Calculated properties

formula & symmetry & system & theory & remark & result \\
\hline
baddeleyite-type hafnium oxide & - & complex of Ta incorporated on the Hf sublattice and Sr incorporated on the Hf sublattice (Ta(Hf)–Sr(Hf)), charge 0, spin 1/2, about C1 symmetry, nucleus: Hf with 7 O at 2.03 to 2.23 Å, 3.09 Å from the atom with the most spin & hybrid DFT (HSE06) & - & local spin population from Voronoi analysis -0.004 electrons; d-projected spin magnetization within the atom's PAW sphere -0.004 electrons \\
monoclinic gallium oxide & - & complex of interstitial Li and Ca incorporated on the Ga sublattice (Li(i)–Ca(Ga)), charge +1, spin 1/2, on the Ga site with 6 O at a mean 2.00 Å, about C1 symmetry, nucleus: Ga with 6 O at 1.94 to 2.07 Å, 2.07 Å from the atom with the most spin & r2SCAN on HSE06 geometries & - & e²qQ/h for ⁶⁹Ga 14.2 MHz; local spin population from Voronoi analysis -0.006 electrons \\
SiH2I–I bond-breaking step SiH2I2* → SiH2I* + I* on Si-terminated t-WSi2(112) with 9.6 CO nm⁻² preadsorbed & - & 1.24 nm² cell & RPBE//rev-vdW-DF2 & not checked against measurements; the surface itself rearranges; the layer rearranges into a lower form than its reference; an adsorbed state may be short-lived; the layer has a lower arrangement that the search missed; the search may have missed a lower arrangement of the layer; may include a further rebuilding of the surface; the layer is metastable & reaction energy relative to isolated adsorbed species, without coadsorbate interactions -1.02 eV \\
cubic aluminum arsenide & F-43m, No. 216 & in biaxial tension in (110), equal strains in the plane, free along its normal & DFT (r2SCAN) & - & biaxial elastic modulus M at small strain 162 GPa \\
bare α-quartz SiO2(0001), closed by siloxane bridges & - & etch step (*O)2SiF2 + HF(g) → (*O)SiF3 + *OH (HF breaking the Si-O back bond; once the site has reacted with 2 HF), 1.44 nm² cell & transition-state theory on rev-vdW-DF2//r2SCAN+rVV10 & r2SCAN+rVV10 missed its lab check on barriers & log10 of the reaction rate per free site in s⁻¹ from the gas phase at 1 Torr and 25 °C -7.2; log10 of the reaction rate per free site in s⁻¹ from the gas phase at 1 Torr and 250 °C -3.4; log10 of the reaction rate per free site in s⁻¹ from the gas phase at 1 Torr and 600 °C -1.3; log10(k/s⁻¹) for barrier crossing from the adsorbed state at 25 °C -1.3; log10(k/s⁻¹) for barrier crossing from the adsorbed state at 250 °C 3.8 \\
cubic tantalum & Im-3m, No. 229 & isolated [110] nanowire with a diameter of 1.54 nm, made, 48 atoms per repeat & DFT (r2SCAN) & magnetic here, unlike the bulk, perhaps spuriously & mean change in bond length after relaxation, relative to the as-cut structure -1.8 %; largest center-to-center distance between atoms across the nanowire 14.6 Å \\
BaTiO3 & P4mm & cleavage on the (100) plane, tetragonal perovskite structure, cut between atomic planes 1.99 Å apart, with Ti and O outermost on one side and Ba and O on the other & DFT (r2SCAN) & in r2SCAN the structure is unstable, or nearly so, even before it's strained; on a k-mesh that may miss the band edges & computed band-gap energy at an unrelaxed cleavage opening of 1.4 Å 1.56 eV; computed band-gap energy at an unrelaxed cleavage opening of 1.9 Å 1.52 eV; computed band-gap energy at an unrelaxed cleavage opening of 2.6 Å 1.58 eV; computed band-gap energy at an unrelaxed cleavage opening of 3.6 Å 1.72 eV \\
C on Si's site near the interface of nitrided SiO2 on the polar faces of 4H-SiC & - & 0.7 Å into the 4H-SiC from interface 1, the Si face, (0001), of 4H-SiC against nitrided SiO2, at a site bonded to 3 C + 1 N & hybrid DFT (HSE06) & one site in one model & net spin moment of the cell at charge +2 0.00 Bohr magnetons; d_min of the C atom (bond to N, q = +2) 1.356 Å; partial charge of the carbon atom from intrinsic atomic orbitals, charge state +2 0.26 e \\
(-111) crystal plane of beta-phase ZrF4, as a surface & - & ligand transfer F* + Al(C2H5)3 → C2H5* + AlF(C2H5)2, which hands C2H5 to a top Zr atom (originally bonded to 6 F), 1.80 nm² cell & r2SCAN+rVV10 & this method missed its lab check on barriers; a higher saddle may lie on the way; a lower path may exist & activation energy E_a, referenced to the adsorbed state 0.33 eV; TS energy relative to separated reactants -0.77 eV; backward barrier from the adsorbed product state 0.15 eV \\
aluminum nitride & - & complex of a N self-interstitial and Ga incorporated on the Al sublattice (N(i)–Ga(Al)), charge +3, C1 symmetry, atom: the defect's N, with 1 N and 1 Al as neighbours & DFT (r2SCAN) & the structure may be metastable in r2SCAN & valence angle ∠(N–N–Al) 105 ° \\
cubic ruthenium monosilicide & Pm-3m, No. 221 & Sc diffusing by the vacancy mechanism, on Si's site, paired with a vacancy of Si & RPBE on r2SCAN geometries & the same calculation in r2SCAN missed its lab check & Q at fixed vacancy concentration 3.06 eV \\
β-Si3N4(0001) with 6.0 NH2 and 6.0 NH per nm² & - & band of the antisymmetric N-H stretch of NH2 bonded to Si (one mode per cell) at the reacting site after the step N-H* + HfI4 → N-HfI3* + HI, 1.5 nm² cell & DFT (PBEsol) & the product may have lower forms & mean bond distance of the stretching bonds 1.022 Å \\
WF6 adsorbate on pristine zb ZnS(110), no passivation & - & coverage 0.82 per nm², intact & r2SCAN+rVV10 & - & surface preparation energy (distortion to the adsorption geometry) 0.22 eV; distortion energy of the adsorbate, E_dist,ads 1.22 eV; E_int between the deformed adsorbate and surface -1.90 eV; E_c^nl contribution to E_ads -0.36 eV \\
Pt(111) slab with a single H-for-Pt substitution at 4.6 Å depth & - & H sits at the side of the vacancy, whose formation is included & r2SCAN+rVV10 on rescaled rev-vdW-DF2 geometries & the same calculation in rev-vdW-DF2 missed its lab check on pure metals & substitutional energy of H in place of Pt (H from ½ H2 gas, Pt to bulk Pt) 0.46 eV \\
monoclinic zirconia & P2_1/c, No. 14 & complex of N incorporated on the O sublattice and F incorporated on the O sublattice (N(O)–F(O)), charge -1, spin 1/2, on the O site with 4 Zr at a mean 2.21 Å and the O site with 3 Zr at a mean 2.09 Å, about C1 symmetry & DD-PBE0 on HSE06 geometries & - & total spin population on the F atoms 0.01 electrons; total spin population on the N atoms 0.00 electrons; total spin population on the O atoms 0.30 electrons; total spin population on the Zr atoms 0.69 electrons \\
H–Si(100)(2×1) with one Si–H bond per dimer atom & - & band of the Si-H stretch of SiH bonded to three Si (one mode per cell) at the reacting site before the step Si-H* + B2H6 → Si-B2H5* + H2, 1.2 nm² cell & r2SCAN+rVV10 & - & mean bond distance of the stretching bonds 1.493 Å; longitudinal Cartesian force constant between the bonded atoms 16.1 eV/Å² \\
reaction Ni(iPr-dad)2* → Ni(iPr-dad)* + iPr-dad* on Al/Ni-terminated NiAl(110) precovered with 7.3 CH3 per nm² & - & 1.64 nm² cell, iPr-dad: 1,4-diisopropyl-1,4-diazabutadiene & optB88-vdW//rev-vdW-DF2 & the same calculation in rev-vdW-DF2 missed its lab check on clean surfaces' barriers; the clean surface's value is doubtful & ΔΔE_TS (covered − clean, each vs. gas phase) 1.64 eV \\
an O vacancy holding one H in amorphous In-Nb oxide (In:Nb = 5:1) & - & mean over sites & HISS + transition-state theory with r2SCAN prefactors & a learned potential made the glass; not checked against measurements & log10 of the rate in Hz at 100 °C for the lowest-barrier hop that takes H off a metal and into a hydroxyl, charge +1 -5.5; log10 of the rate in Hz at 250 °C for the lowest-barrier hop that takes H off a metal and into a hydroxyl, charge +1 -0.1; log10 of the rate in Hz at 400 °C for the lowest-barrier hop that takes H off a metal and into a hydroxyl, charge +1 2.9 \\
In2O3 with an amorphous structure & - & In atom (with a share of the trapped electrons; neighbours O at 2.22, 2.23, 2.23 and 2.33 Å; nearest metal In at 3.33 Å; 3.0 Å from the defect) at interstitial H (charge -1; as a hydroxyl; nearest metals In at 2.5 Å, In at 2.6 Å, In at 2.8 Å, In at 2.9 Å and In at 3.0 Å) & HSE06 on r2SCAN geometries & such values missed their lab check, which had only other elements; a learned potential made the glass; it may ionize in a larger cell; metals trap two of the electrons, and in HSE06 such forms are almost never as stable as charge +1; includes a lasting rearrangement of the glass & ¹¹⁵In quadrupole coupling C_Q (eQV_zz/h) 159 MHz; EFG asymmetry parameter η 0.39 \\
polar orthorhombic (Pca21) Hf0.5Zr0.5O2 with Sn on 6.25% of the cation sites & - & (001) film at -2% biaxial strain, one quasi-random Hf15Zr15Sn2O64 cell, uniform polarization reversal with oxygen crossing the cation planes, through Pbcm & DFT (r2SCAN) & not checked against measurements & ΔE_sw (switching barrier) 149.9 meV per formula unit; end-point energy difference of the switching path (final minus initial) at fixed dopant arrangement 0.6 meV per formula unit; ferroelectric polarization P_s along c, half of the total reversal 2P_s 67.8 μC cm⁻² \\
amorphous HfF4 & - & ligand transfer F* + SiCl2(CH3)2 → Cl* + SiFCl(CH3)2, which hands Cl to a top Hf atom (originally bonded to 6 F), 1.39 nm² cell & rev-vdW-DF2//r2SCAN+rVV10 & r2SCAN+rVV10 missed its lab check on barriers; a more strongly bound state lies off this path; one site of one small amorphous model & overall activation barrier including product desorption (maximum energy increase from any state to a subsequent one) 0.65 eV \\
amorphous Ta2O5 with 4.7×10¹⁴ OH/cm² & - & reaction O-H* + O-Zr(NMe2)3* → (O)2Zr(NMe2)2* + HNMe2 (later ligand exchange; following O-H* + Zr(NMe2)4 → O-Zr(NMe2)3* + HNMe2; the grafted Zr is bonded to two O and one OH of the surface), 1.27 nm² cell & ωB97M-V//r2SCAN+rVV10 & not checked against measurements; one patch of a glass that a learned potential made; the proton has already passed before the step; the starting fragment isn't quite the equation's & ΔE_rxn (separated products) 1.17 eV; ΔE(ads. products), pre-desorption reaction energy 0.50 eV; product desorption energy 0.66 eV \\
reaction N2H4* → 2 NH2* on Rh(211) precovered with 1.7 hfac per nm² & - & 1.78 nm² cell, hfac: hexafluoroacetylacetonate & rev-vdW-DF2 & this method missed its lab check on clean surfaces' barriers; the layer has a lower arrangement that the search missed; the search may have missed a lower arrangement of the layer; any barrier to entering the layer is left out & transition-state energy relative to the gas-phase reactant -1.82 eV \\
cubic trinickel silicide & Pm-3m, No. 221 & Li diffusing by the vacancy mechanism, on Ni's site, paired with a vacancy of Ni & optB86b-vdW on r2SCAN geometries & the same calculation in r2SCAN missed its lab check; an upper bound & Q at fixed vacancy concentration 0.87 eV \\
indium zinc oxide (amorphous, 2 In per 1 Zn) & - & O atom (bonded to 4 In and 1 Zn; 2.26 Å from the defect) at an O vacancy (charge +2; the missing O was bonded to 3 In; nearest metals In at 1.9 Å, In at 2.2 Å, In at 2.5 Å, In at 3.0 Å and In at 3.2 Å) & LAK on r2SCAN geometries & such values missed their lab check; a learned potential made the glass & ¹⁷O QCC (C_Q) 1.71 MHz \\
bare Ir(111) & - & ordered monolayer of the carboxylic acid C13H26O2 (R-COOH → RCOO* + ½ H2, R = dodecyl), 3.93 molecules per nm², 1 per cell & rev-vdW-DF2 & - & gauche defect count of the molecular tails 0 per cell; average number of bonds formed with the substrate 2 per molecule; average distance from the adsorbate's O to the surface Ir atoms it is bonded to 2.12 Å \\
surface reaction SiH2Cl2(ads) → SiHCl2(ads) + H(ads) on Ni/Si-terminated NiSi(111) initially covered with CO at 8.6 per nm² & - & 1.16 nm² cell & harmonic transition-state theory on optB88-vdW//rev-vdW-DF2 & the same calculation in rev-vdW-DF2 missed its lab check on clean surfaces' barriers; the layer rearranges into a higher form than its reference, and a lower one may exist; the surface itself rearranges; the barrier may be too high, as the path starts above the reactants' lowest state & log₁₀(k_−1/s⁻¹), reverse step, per site with θ = 1 for each reacting adsorbate, T = 300 °C -0.6 \\
Ge(100)-(2×1) passivated with one Br per dimer atom (two per dimer) & - & etch step (*Ge)2GeBr2 + Br(g) → (*Ge)GeBr3 + *Ge• (Br• breaking the Ge-Ge back bond; once the site has reacted with 1 Br2), 1.28 nm² cell & RPBE//r2SCAN+rVV10 & r2SCAN+rVV10 missed its lab check on barriers; includes the strain of a crowded layer; its electronic state is in doubt; one ligand starts as a bridge to another atom; other bonds change too; semilocal DFT tends to lower or remove radicals' barriers & activation energy E_a, referenced to the adsorbed state 0.63 eV; reverse barrier from an intermediate 1.14 eV; E_a,overall (largest rise from any state to a later one) 0.75 eV \\
the aqueous cleavage of the B-O bond of B(OH)2-OSi(OH)3 (a cluster model of borosilicate glass) by HF & - & 4 further explicit waters, etchant at 1 mol/L, associative path & ωB97M-V/SMD//B3LYP-D4 & this method missed its lab check & ΔG of the reactant complex vs. separated reactants (25 °C) 22.3 kJ/mol; G_rel of the 1st TS (forming B–F bond, 25 °C, zero at separated reactants) 49.6 kJ/mol; G_rel of the 1st intermediate (adduct, T = 25 °C, referenced to separated reactants) 19.7 kJ/mol; ΔG‡(TS2, H transfer) measured from the separated reactants at 25 °C 33.2 kJ/mol; G_rel of intermediate 2 (adduct, 25 °C, reference: reactants at infinite separation) 31.4 kJ/mol; ΔG‡ for B-O bond cleavage via TS3 measured from the separated reactants at 25 °C 36.8 kJ/mol \\
rhombohedral indium gallium zinc oxide & R3m, No. 160 & Pt incorporated on the Ga sublattice (Pt(Ga)), ordered model, charge -1, Pt relaxed off the site, no free-carrier scattering, averaged over directions & PBEsol (partly with r2SCAN force constants) + T-matrix and Boltzmann transport & the same calculation in r2SCAN missed its lab check on dopants that give free carriers; the defect's scattering is probably a little low; the real, disordered material conducts heat much less well & critical defect concentration for a 10% drop in κ_L at 300 K 1.8e+19 cm^-3; critical defect concentration for a 50% drop in κ_L at 300 K 3.8e+20 cm^-3 \\
interstitial hydrogen near the interface between amorphous ZrO2 and the underlying amorphous Al2O3 & - & 1.9 Å into the amorphous ZrO2 from interface 2, bonded to 1 O at charge +1, bonded to 2 Zr at charge -1 & HISS & one site in one model; shallow levels aren't counted & thermodynamically stable charge state with E_F at the valence band maximum of amorphous ZrO2 1 e; thermodynamically stable charge state for E_F at the a-ZrO2 CBM -1 e \\
reaction Cu(P(CH3)3)Cp(g) + Al(CH3)3(g) → Cu(s) + Al(CH3)2Cp(g) + P(CH3)3(g) + 1/2 C2H4(g) + 1/2 H2(g) & - & - & ωB97M-V with measured sublimation enthalpies & this method missed its lab check & ΔH_298K for the reaction -0.07 eV \\